Calculated properties

Crystal; Space group; System; Method; Remark; Result
In; R-3m; (10-11) surface, 8.6 Å film; PBE; doubtful; N(E) within ~0.2 eV of E_F 0.504 states/eV per atom
MnP-type IrSi; Pnma; (001) surface, 6.3 Å film; PBEsol; -; N(E) within ~0.2 eV of E_F 0.475 states/eV per atom
CoPtAl2; P4/mmm; (110) surface, 4.2 Å film; r2SCAN; -; "N(E) within ~0.2 eV of E_F 0.508 states/eV per atom; spin polarisation in the vicinity of the Fermi level -13.53 %; largest local magnetic moment (spin contribution) 1.420 μ_B"
TiIn; P-6m2; (11-20) surface, 4.6 Å film; PBEsol; -; "N(E) within ~0.2 eV of E_F 0.917 states/eV per atom; spin polarisation in the vicinity of the Fermi level 19.22 %; largest local magnetic moment (spin contribution) 0.792 μ_B"
ordered Sn0.5Ge0.5; R-3m; -; rVV10; doubtful; N(E) within ~0.2 eV of E_F 0.055 states/eV per atom
ordered W0.5Mo0.5Si2; C2/m; -; revPBE; -; N(E) within ~0.2 eV of E_F 0.083 states/eV per atom
KNi2S2; I4/mmm; -; PBE; -; "N(E) within ~0.2 eV of E_F 1.178 states/eV per atom; spin polarisation in the vicinity of the Fermi level -12.42 %; largest local magnetic moment (spin contribution) 0.314 μ_B"
ordered Ga0.4Al0.6(010) surface; Immm; 6.2 Å thin film; rSCAN; doubtful: the k-mesh, or the interpolation on it, may be too coarse; N(E) within ~0.2 eV of E_F 0.228 states/eV per atom
Cr3MnGaAl(110) surface; P4mm; 6.1 Å thin film; PBEsol; doubtful; N(E) within ~0.2 eV of E_F 0.748 states/eV per atom
CoPtAgAl(110) surface; F-43m; 4.3 Å thin film; PBEsol; doubtful; "N(E) within ~0.2 eV of E_F 1.315 states/eV per atom; largest local magnetic moment (spin contribution) 1.419 μ_B"
CdSnSb2; R3m; -; r2SCAN; -; "N(E) within ~0.2 eV of E_F 0.173 states/eV per atom; avg. Fermi velocity v_F 4.494 10⁵ m/s"
Ni (nickel); -; (111) slab, 10.0 Å thin film; LDA; -; "N(E) within ~0.2 eV of E_F 1.738 states/eV per atom; spin polarisation in the vicinity of the Fermi level -81.10 %; largest local magnetic moment (spin contribution) 0.693 μ_B"